At the rVV10 level, CdBiSbF<sub>8</sub> in Cm, no. 8 shows a frequency of the lowest Γ-point optical mode (negative values denote imaginary frequencies) of 64.73 cm^-1.

According to optB86b-vdW, La<sub>3</sub>O<sub>4</sub>Br in P4/mmm, no. 123 has an average volume per atom of 19.6 Å³ per atom.

At the SG4 level, Mg<sub>9</sub>InSn<sub>2</sub> in P4/mmm, no. 123 shows a density of states within about 0.4 eV of the Fermi energy of 0.386 states/eV per atom.

At the HISS level, Ti<sub>4</sub>IrPt in P4/mmm, no. 123 shows an average volume per atom of 15.3 Å³ per atom.

At the PET-MAD-S 1.6 (machine-learned potential) level, SnGe<sub>5</sub> in Imm2, no. 44 (+1.5% (010) biaxial strain) shows an average volume per atom of 25.4 Å³ per atom.

According to r²SCAN, Rb<sub>2</sub>TeCl<sub>4</sub>I<sub>2</sub> in I4/mmm, no. 139 (at a pressure of 4.5 GPa) has a unit cell dimension a of 7.161 Å, a lattice constant c of 10.38 Å, a ρ<sub>calc</sub> of 4.331 g/cc, an average nearest-neighbor distance of 2.832 Å and a mean distance between the rubidium site and the 12 closest atoms of 3.614 Å.

At the PET-OMat-S (machine-learned potential) level, Cu<sub>6</sub>TaVS<sub>8</sub> in P-4m2, no. 115 shows an average volume per atom of 20.5 Å³ per atom.

According to r²SCAN, InGa2Al2As5 in Cm has a mean distance between the arsenic site and the 4 closest atoms of 2.495 Å.

According to PET-OMat-S (machine-learned potential), MnAlSi in Pnma has a frequency of the lowest Γ-point optical mode (negative values denote imaginary frequencies) of 168.8 cm^-1.

At the HSE level, HCdOF in Pnma, no. 62 shows a ΔH<sub>f</sub> of -1.58 eV atom⁻¹.

At the WC level, LaNi2P2 in I4/mmm (at 6 GPa) shows a density of states within about 0.2 eV of the Fermi energy of 0.362 states/eV per atom.

As measured, unstrained TiO2 (tetragonal) has a static permittivity of 100 (at 1 MHz). At the r²SCAN level, bronze-phase titanium dioxide (under uniaxial strain of +1% in the [010] direction, other dimensions fixed) shows a total (electronic + ionic) dielectric constant of 32.6.